Simulation summary

r2SCAN meta-GGA gives Fe6N (C2/m, #12) a calculated density of 7.48 g/cm³, an energy relative to the most stable decomposition products of 43 meV atom⁻¹, an atomization energy per atom of 4.71 eV atom⁻¹ and a density of states at the Fermi energy of 0.45 per eV per atom.

r2SCAN meta-GGA gives sulvanite-type Cu3TaSe4 a reaction energy for release of solid selenium of 0.99 eV per Se atom and a first-step mass loss due to Se release of 23.0 %.

DFT (PBE) gives Mn2(OH)3Br (R-3m, #166) a volume of 13.0 Å3/atom.

HSE06 hybrid DFT predicts that AgAlS2 (Cmmm, #65) has a calculated smallest direct gap of 2.72 eV, a calculated density of 3.60 g/cm³ and an energy relative to the most stable decomposition products of 40 meV atom⁻¹. In experiments on AgAlS2 (chalcopyrite, I-42d), the band gap is 3.13 eV and the density is 3.94 g/cm³.

DFT (PBE) predicts that Li3Sc3Ni2Ge3 (P3m1, #156) has a ΔEf of -0.55 eV atom⁻¹.

DFT (PBEsol) predicts that Li5Fe6P6 (Cmm2) has a net magnetization of 0.00 μB per atom.

r2SCAN meta-GGA predicts that LiW2BO8 (Pnn2) has a net magnetization of 0.00 μB per atom.

r2SCAN meta-GGA gives LaNiAl2 (Pmma, #51) a volume of 19.6 Å3/atom.

r²SCAN+rVV10 gives Ba3Mn2O5(OH)2 (C2) a calculated density of 5.84 g/cm³ and an atomization energy per atom of 5.12 eV atom⁻¹.

HSE06 hybrid DFT predicts that CsLuSe2 (P6_3/mmc, #194) has a calculated band gap of 2.71 eV.

r²SCAN+U+rVV10 gives CoTiCl5 (C2/m, #12) a maximum local moment m_max of 2.66 Bohr magnetons, a magnetization of 0.00 T and an energy change from FM to the most stable non-FM ordering of -6 meV per magnetic atom.

HSE06 hybrid DFT gives Li3LuO3 (P-31m) a volume of 10.4 Å3/atom.

DFT (PBEsol) predicts that NiHg (Pm-3m, #221) has a calculated density of 14.61 g/cm³ and a density of states at the Fermi energy of 0.60 per eV per atom. Experimentally, NiHg (AuCu (L1_0) type, P4/mmm) has a density of 15.4 g/cm³ (X-ray density, X-ray diffraction).

r²SCAN+U predicts that RbScO2 (R-3m, #166) has a ΔEf of -2.72 eV atom⁻¹.

DFT (PBE) gives EuTe2 (Pnma) a volume of 31.6 Å3/atom.

r2SCAN meta-GGA gives NiAs-type PtSb (P6_3/mmc, #194) a calculated density of 12.59 g/cm³, an energy relative to the most stable decomposition products of 7 meV atom⁻¹, an atomization energy per atom of 4.54 eV atom⁻¹ and a density of states at the Fermi energy of 0.45 per eV per atom.